{"formula": "LiBC5", "sg": "Amm2", "case": "(010) surface, 7.6 Å film", "xc": "RPBE", "electron affinity [eV]": 4.5}
{"formula": "Mo2Nb", "sg": "Fmmm, orthorhombic", "xc": "PET-MAD-S 1.6 (machine-learned potential)", "remark": "without LO-TO splitting", "highest zone-center phonon [cm⁻¹]": 209}
{"formula": "fcc silver", "case": "(111) slab, 14.0 Å thick film", "xc": "GGA-PBEsol", "density of states within about 0.2 eV of the Fermi level [states/eV per atom]": 0.279}
{"formula": "lanthanum tritelluride", "sg": "Cmcm, orthorhombic", "case": "atomically thin sheet, 1-layer", "xc": "PBE+D3(BJ)", "mean distance to the nearest neighbour [Å]": 3.172, "height between the outermost atoms [Å]": 9.455, "lattice constant a [Å]": 4.390}
{"formula": "titanium monosilicide", "sg": "Cmmm, orthorhombic", "case": "(100) slab, 5.4 Å thick film", "xc": "r²SCAN+rVV10", "density of states within about 0.2 eV of the Fermi level [states/eV per atom]": 0.825}
{"formula": "Na2PtC2", "sg": "P-3m1", "case": "(11-20) surface, 4.5 Å film", "xc": "DFT-LDA", "electron affinity [eV]": 2.4}
{"formula": "N2SSc3", "sg": "Immm, orthorhombic", "xc": "GGA-PBE", "formation energy [eV per atom]": -1.8}
{"formula": "PtSi4", "sg": "P4/nbm, tetragonal", "case": "(101) slab, 7.3 Å thick film", "xc": "GGA-PBE", "density of states within about 0.2 eV of the Fermi level [states/eV per atom]": 0.314}
{"formula": "S4TaW", "sg": "Cm, monoclinic", "case": "atomically thin sheet, thickness of 2 layers", "xc": "DFT-LDA", "work function [eV]": 6.1}
{"formula": "zinc-blende CuCl", "sg": "F-43m", "case": "(110) surface, 13.4 Å film", "xc": "GGA-PBE", "remark": "doubtful: the cells may differ in a second way, such as a distortion that only some of them made, so their differences needn't come from the stated change", "mean distance to the nearest neighbour [Å]": 2.248, "distance between the film's outermost nuclei [Å]": 12.11, "shortest distance between two atoms [Å]": 2.219}
{"formula": "C2Cs2Pt", "sg": "P-3m1, trigonal", "case": "neutral point defect V_C, 30-atom supercell", "xc": "GGA-PBE", "net spin moment of the cell [μB]": 2, "largest spin moment on one atom [μB]": 1.207}
{"formula": "fcc copper", "case": "neutral point defect H_i, relative to the pure elements, supercell of 27 atoms", "xc": "GGA-PBE", "remark": "doubtful: it includes the strain energy of another functional's geometry", "formation energy [eV]": 0.7}